We ran harmonic transition-state theory on r2SCAN+rVV10//rev-vdW-DF2 on the reaction N2H4* → 2 NH2* on Ru(10-15) precovered with 1.8 (Cp) per nm² (1.69 nm² cell) (remark: the same calculation in rev-vdW-DF2 missed its lab check on clean surfaces' barriers; any barrier to entering the layer is left out) and found that its decadic logarithm of the reactive sticking coefficient at 300 °C in the absence of blocking by the layer is 0.0.
We ran harmonic transition-state theory on optB88-vdW//rev-vdW-DF2 on H2O2* → OOH* + H* on Ir(111) precovered with 2.9 PF3/nm² (simulation cell of 1.03 nm² in the surface plane) (remark: the same calculation in rev-vdW-DF2 missed its lab check on clean surfaces' barriers; any barrier to entering the layer is left out; may be too fast, as any rise to the separated fragments isn't counted; a reactant or product has no intact minimum; further bonds break past the saddle) and found that its decadic logarithm of the reactive sticking coefficient at 300 °C in the absence of blocking by the layer is -1.7.